Calculated properties

[r2SCAN meta-GGA] ferroelectric LiNbO3 (R3c), Ca on Nb's site: Ca–O nearest-neighbour bond length for charge +1 = 2.20 Å, magnitude of the Ca displacement from its lattice site for defect charge +1 = 0.15 Å, Ca–O nearest-neighbour bond length for charge -3 = 2.19 Å, magnitude of the Ca displacement from its lattice site for defect charge -3 = 0.02 Å